Computed values

Compound  Case  Method  Remark  Atoms-in-molecules (AIM) charge on Al in the ground state [e]  net Bader charge of the core-ionized aluminum atom, core-hole charge included [e]  Initial-state ΔBE(Al 2p3/2) range across like atoms (max − min) [eV]
pristine AlN (10-10) facet  surface Al atom (bonded to 3 N, and to Cl of the adsorbate; 0.1 Å above the adsorbate-free surface's top heavy atom; one of 5 alike) beside reacted TaCl5 (split into Cl4Ta (on Al and N) and Cl (on Al)), at a coverage of 1.08/nm²  r²SCAN on r²SCAN+rVV10 geometries  other products may be lower  2.40  2.65  0.82